DFT results

gaseous Te(tBu)2⁺, doublet, cation of: bis(tert-butyl)tellurium; ωB97X-D3(BJ); energy of zero-point vibrations 6.657 eV